hematite (ferric oxide)
functional: HSE06+D3
remark: in its own antiferromagnetic order
magnetization M: 0.00 μ_B/atom
experiment: saturation moment per atom 0.002 μB (α (hematite), in a saturating field, along perpendicular to [111], weak ferromagnetic moment of canted antiferromagnet)

B2 zirconium cobalt in Pm-3m
functional: optB86b-vdW
magnetization M: 0.38 μ_B/atom

NiCO3 (nickel carbonate) in R-3c
functional: vdW-DF3-opt2
remark: in its own antiferromagnetic order
magnetization M: 0.00 μ_B/atom

KYbSiS4 in P21
functional: MS2
magnetization M: 0.14 μ_B/atom